Computed values

compound	system	method	remark	specific resistance added to the clean boundary's [fΩ m²]	specific resistance [fΩ m²]	mean electron reflection probability [%]	Landauer conductance per area [×10¹⁵ S/m²]
Zn at the Σ5 (310)[001] symmetric tilt grain boundary in bcc Mo	substitutional at Mo site, 1.27 solute atoms/nm²	PBEsol + Landauer transport	the same calculation in r2SCAN missed its lab check on pure metals' clean boundaries; may not be converged	0.144	0.781	49.7	0.6364
Ti impurity at the Σ19 (331)/[1-10] symmetric tilt boundary of fcc Cu	substitutional at Cu site, 3.59 solute atoms/nm²	LAK + Landauer transport	the same calculation in r2SCAN missed its lab check on pure metals' clean boundaries; may not be converged	0.283	0.547	38.7	0.7082
interstitial F at the θ-CuAl2 (112)[1-10] symmetric tilt grain boundary	with 1.21 solute atoms per square nanometre	PBEsol + Landauer transport	the same calculation in r2SCAN missed its lab check on pure metals' clean boundaries; may include another fault beside the boundary; a lower structure may exist; may not be converged	0.116	0.632	39.4	0.6229
N at the Σ5 (310)[001] symmetric tilt grain boundary in bcc W	interstitial, 1.26 solute atoms per nm²	PBEsol + Landauer transport	the same calculation in r2SCAN missed its lab check on pure metals' clean boundaries; may not be converged	0.11	1.14	52.0	0.4567
Zn impurity at the fcc Rh Σ9 (114)[1-10] symmetric tilt GB	substitutional at Rh site, 3.26 solute atoms/nm²	LAK + Landauer transport	the same calculation in r2SCAN missed its lab check on pure metals' clean boundaries; may not be converged	0.18	0.579	58.0	1.003